First-principles data

WC run on BaSr2TiAl2O9 in P-3m1 (remark: doubtful: it includes the strain energy of another functional's geometry) finished: energy of mixing from Sr3TiAl2O9 and Ba3TiAl2O9 in the P-3m1 structure = 7.204 meV/atom